rev-vdW-DF2 gives *CHCHCHCHC → *CCHCHCHC + *H over Rh(111) (remark: not checked against measurements) a reaction energy E_rxn, non-interacting separate adsorbates of -0.23 eV.